Computed values

[DFT-LDA] C54 TiSi2 (Fddd), at 12 GPa: lowest optical-branch frequency at the BZ center (negative for an imaginary mode) = 203.1 cm⁻¹
[rVV10] tetragonal ordered Cd0.5Zn0.5O (P4mm, no. 99), cell parameters taken from SnZnO2: density of electronic states g(E) within roughly 0.2 eV on either side of the Fermi level = 0.208 states/eV per atom, ⟨vF⟩ = 4.172 10⁵ m/s
[LAK] Ni2GeSi (Pmc21): density of electronic states g(E) within roughly 0.2 eV on either side of the Fermi level = 0.285 states/eV per atom
[DFT (PBEsol)] monoclinic ordered MgS0.25Se0.75 (Cm, no. 8): theoretical energy gap = 2.64 eV